orthorhombic Al1 Ca1 Li1 (space group Pnma)
functional: r²SCAN
planar-surface α_s: 42 %
plasmonic quality factor −ε_1/ε_2 at 350 nm: 0.92
reflectance (350 nm): 60 %
luminous transmittance in daylight (10 nm film): 17 %
reflectance difference between polarizations at 350 nm: 14 points
middle principal plasma frequency normalised by the highest: 0.94